| compound | system | method | remark | relative free energy of the product complex (PC) at 25 °C, with the sum of the isolated reactants set to zero [kJ/mol] |
|---|---|---|---|---|
| Ge–Ge bond rupture on OH⁻ attack in aqueous medium (germanium represented by the cluster GeH<sub>2</sub>(OH)–GeH<sub>3</sub>) | 3 additional explicit water molecules, 1 M etchant, associative mechanism | LC-ωPBE-D3(BJ)/SMD//B3LYP-D4 | this method missed its lab check | 17.5 |
| the aqueous cleavage of the Si-N bond of Si(OH)3-NH2 (a cluster model of silicon nitride) by OH⁻ with N(CH3)4⁺ | 3 further explicit waters, etchant at 1 mol/L, its parts already together, associative path | r2SCAN-D4/SMD//B3LYP-D4 | this method missed its lab check | -66.9 |
| the aqueous cleavage of the Si-Si bond of SiH(OH)-Si on an edge of a ten-atom cage cut from silicon and capped with H, as on a (100) face (a cluster model of silicon) by OH⁻ | 3 further explicit waters, etchant at 1 mol/L, associative path | ωB97M-V/C-PCM//B3LYP-D4 | this method missed its lab check | -84.6 |
| aqueous-phase HF<sub>2</sub>⁻ attack cleaving the Ti–N linkage of the Ti(OH)<sub>3</sub>-NHTi(OH)<sub>3</sub> cluster representing an oxidized titanium nitride surface | 1 M etchant, 3 more waters treated explicitly, bond from the metal to the incoming group forms first | ωB97M-V/C-PCM//B3LYP-D4 | this method missed its lab check; includes the metal's uptake of water; the metal may hold too few waters; forms with a further bridge, which can be much lower, were left out | -121.8 |
| oxidation of the Ga–As bond in the GaAs cluster model Ga(OH)<sub>2</sub>(H<sub>2</sub>O)-AsH<sub>2</sub> by H<sub>2</sub>O<sub>2</sub> in aqueous solution | explicit solvation by 4 extra waters, 1 molar etchant, oxidation in more than one elementary step | r2SCAN-D4/SMD//B3LYP-D4 | this method missed its lab check; includes the metal's uptake of water; the metal may hold too few waters | -323.2 |